Computed values

- Cr5Sn (C2/m): r2SCAN energy of formation 0.11 eV/atom
- Y2ZrGeTe6 (P-1, no. 2): r2SCAN+rVV10 energy of formation -1.14 eV/atom
- ZrMn3Sb8 (R-3, no. 148): r2SCAN energy of formation -0.09 eV/atom
- Cu4SnTe4 (P-4): r2SCAN+rVV10 energy of formation -0.07 eV/atom
- BaFeNiP2 (I-4m2, no. 119): r2SCAN energy of formation -0.87 eV/atom
- Ti3Te7 (P2_1/m, no. 11): r2SCAN+rVV10 energy of formation -0.73 eV/atom
- Ca2NiP2 (C2/m, no. 12), non-spin-polarized: r2SCAN+rVV10 energy of formation -1.04 eV/atom
- Sc4B3Bi (Pcca, no. 54): r2SCAN energy of formation -0.68 eV/atom
- CsAg3F9 (P6/mmm): r2SCAN energy of formation -1.55 eV/atom
- Ga(CO3)F (C222_1, no. 20): r2SCAN+rVV10 energy of formation -1.89 eV/atom
- Pt2Si3 (P6_3/mmc, no. 194), non-spin-polarized: r2SCAN energy of formation -0.54 eV/atom
- wurtzite indium nitride (P6_3mc, no. 186): r2SCAN energy of formation -0.10 eV/atom; vs experiment: formation enthalpy = -4.6 kcal/mol, or -0.0997 eV/atom (wurtzite, 298 K)
- Mn12RuSn3 (Im-3m, no. 229): r2SCAN energy of formation -0.07 eV/atom
- Ga2(CN2)3 (R-3c, no. 167): r2SCAN+rVV10 energy of formation -0.11 eV/atom
- Pd6Cu2Au (P4_2/mnm, no. 136): r2SCAN energy of formation -0.07 eV/atom
- ScFeC2 (P63/mmc): PBEsol energy of formation -0.31 eV/atom